With RPBE on r2SCAN geometries, we obtain for vanadium in an interstitial position in tetragonal TiAlN2 (space group I4_1/amd, tetragonal) (an ordered alloy) (remark: not checked against measurements; a lower, disordered structure isn't counted; it pushes an atom of Al off its site) an E_sol(V) vs. bulk V of 7.77 eV.